First-principles data

Crystal & Symmetry & System & Theory & Remark & Result \\
\hline
bismuth silicon oxide & I23 & point defect Ga$_\text{Si}$ & r2SCAN, against HSE06's band edges & - & defect's donor level, below the conduction-band bottom 3.35 eV; defect's acceptor level, above the valence-band top 0.42 eV; defect's deepest level, from the nearer band edge 0.42 eV \\
MgHgTe2 & R3m & Na on Mg's site & r2SCAN+rVV10, against HSE06's band edges & - & defect's donor level, below the conduction-band bottom 0.81 eV; defect's acceptor level, above the valence-band top 0.22 eV; defect's deepest level, from the nearer band edge 0.22 eV \\
mercury cadmium telluride Hg$_3$CdTe$_4$ & P$\bar{4}$3m & point defect Zn$_\text{i}$ & a hydrogen-like model (on r2SCAN+rVV10's band mass) & a hydrogen-like estimate & defect's donor level, below the conduction-band bottom 0.00 eV; defect's deepest level, from the nearer band edge 0.01 eV \\
indium tin oxide In$_4$Sn$_3$O$_{12}$ & P$\bar{1}$ & point defect As$_\text{i}$ & a hydrogen-like model (on r2SCAN's band mass) & a hydrogen-like estimate & defect's donor level, below the conduction-band bottom 0.01 eV \\
monoclinic bismuth trioxide & - & point defect Pb$_\text{Bi}$ & r2SCAN, against HSE06's band edges & - & defect's donor level, below the conduction-band bottom 2.35 eV; defect's deepest level, from the nearer band edge 1.02 eV; dopant acceptor level above the valence-band top 1.02 eV \\
9R-barium metasilicate & - & point defect Al$_\text{i}$ & a hydrogen-like model (on r2SCAN's band mass) & a hydrogen-like estimate & defect's donor level, below the conduction-band bottom 0.01 eV \\
spinel magnesium orthogermanate & - & point defect Ni$_\text{i}$ & r2SCAN, against HSE06's band edges & - & defect's donor level, below the conduction-band bottom 2.19 eV; defect's acceptor level, above the valence-band top 4.81 eV; defect's deepest level, from the nearer band edge 2.19 eV \\
Al$_2$GeTe & I$\bar{4}$2d & point defect Pd$_\text{Al}$ & r2SCAN+rVV10, against HSE06's band edges & - & defect's donor level, below the conduction-band bottom 1.43 eV; defect's acceptor level, above the valence-band top 0.70 eV; defect's deepest level, from the nearer band edge 0.70 eV \\